DFT results

| Formula | Space group | System | Method | Remark | Result |
|---|---|---|---|---|---|
| tetragonal BaLaCuO₄ | I4mm, tetragonal | +1% biaxial strain parallel to (001) | r²SCAN | doubtful: two programs disagree under PBEsol | first-shell Cu bond distance (max.) 2.215 Å |
| Ti4Nb3 | R-3m | - | PET-OMAD-S (machine-learned potential) | doubtful: it relaxed to a cell whose proportions differ from the given one's by over 8% | lowest q = 0 optical phonon frequency ν_opt (minus sign if imaginary) 39.74 cm-1 |
| Rh2Cd3In | Fmmm | - | HSE | - | atomic volume 20.9 Å³/atom |
| monoclinic Pb₄Cd₂S₃Se₃ | C2/m, monoclinic | - | r²SCAN | - | atomic volume 25.9 Å³/atom |
| tetragonal Mg₅Zn₂O₇ | I4/mmm, tetragonal | P = 10 GPa | GGA-PBEsol | without LO-TO splitting | highest Γ-point phonon frequency 692 cm-1 |
| orthorhombic Sc₂Co₅IrB₄ | Cmmm, orthorhombic | - | PET-OMat-S (machine-learned potential) | - | VRH shear modulus G 113.4 GPa; VRH Young's modulus 290.9 GPa; largest normal-mode wavenumber at the simulation cell's Brillouin-zone center 753.2 cm-1; Poisson's ratio ν_H in the Hill approximation 0.283; v_L (polycrystal) 6.850 km s⁻¹; v_t (polycrystal) 3.770 km s⁻¹ |
| hexagonal MnGa₂Al₆ | P6̄2m, hexagonal | - | AM05 | - | atomic volume 15.4 Å³/atom |
| tetragonal CoPt₂Ni₂ | I4mm, tetragonal | - | EAM (force field) | - | incompressibility 200 GPa |